With RPBE//r2SCAN+rVV10, we obtain for the reaction SiHCl3(g) → SiCl3* + H* (dissociative adsorption) at the two atoms of one dimer (bare Si and bare Si) on 2×1-reconstructed Si(001), otherwise H-terminated (in-plane supercell area 2.36 nm²) (remark: not checked against measurements) an adsorption energy before reaction (negative if bound) of 0.15 eV and a reaction energy (from the separated reactants to the product) of -1.58 eV. Calculations on the etch step (*CH2)(*O)2SiF + HF(g) → (*CH2)(*O)SiF2 + *OH (HF breaking the Si-O back bond; CH2 in place of one of the site's O neighbours) on α-cristobalite SiO$_{2}$(101) at a single-silanol coverage of 4.9 groups/nm² (A$_{cell}$ = 1.63 nm²) with r2SCAN+rVV10 (remark: not checked against measurements) yield an adsorption energy before reaction (negative if bound) of -0.73 eV, a reaction energy (from the separated reactants to the product) of 0.09 eV and a reaction energy (from the separated reactants to the product, at the best site found) of -0.43 eV.